Computed values

We ran r2SCAN+rVV10 on the (110) surface of Ga2SiTe [I-42d] (ending in Ga over SiTe, from the bulk band edges) and found that its E_vac − E_CBM is 3.88 eV.